DFT results

Q: What does r2SCAN+rVV10 give for LaGaSe2 (Pm, no. 6)?
A: The shear modulus of elasticity is 40 GPa and the elastic modulus is 100 GPa.

Q: What does r2SCAN+rVV10 give for Ga11CrSe30 (P1, no. 1)?
A: The shear modulus of elasticity is 14 GPa and the elastic modulus is 35 GPa.

Q: What does r²SCAN give for NdPt2Si2 (P4/nmm)?
A: The shear modulus of elasticity is 57 GPa and the elastic modulus is 152 GPa.

Q: What does r²SCAN give for Ta2Ru3Pd3 (Pmmm, no. 47)?
A: The shear modulus of elasticity is 136 GPa and the elastic modulus is 349 GPa.